Computed values

crystal	symmetry	system	functional	remark	result
2H-molybdenum disulfide	P6₃/mmc	titanium in an interstitial position	HSE	this charge state isn't settled	distance from the Ti atom to its nearest neighbour, S (charge +3) 2.44 Å; distance from the Ti atom to its nearest neighbour, S (charge +2) 2.48 Å; distance from the Ti atom to its nearest neighbour, S (charge 0) 2.46 Å; distance from the Ti atom to its nearest neighbour, S (charge -2) 2.46 Å
Ti_W in free-standing monolayer 2H-WS₂	-	-	HSE	such sites, shapes and spins missed their lab check	distance from the Ti atom to its nearest neighbour, S (charge +1) 2.41 Å; Bader charge of the Ti atom (charge +1) 1.73 e; distance from the Ti atom to its nearest neighbour, S (charge 0) 2.40 Å; Bader charge of the Ti atom (charge 0) 1.71 e; net spin moment (charge -1) 1 μB; distance from the Ti atom to its nearest neighbour, S (charge -1) 2.41 Å
zinc-blende cadmium sulfide	F4̄3m	substitutional titanium on the cadmium site	r²SCAN	-	distance from the Ti atom to its nearest neighbour, S (charge +1) 2.39 Å; displacement of the Ti atom from the lattice site (charge +1) 0.03 Å; distance from the Ti atom to its nearest neighbour, S (charge 0) 2.46 Å; displacement of the Ti atom from the lattice site (charge 0) 0.05 Å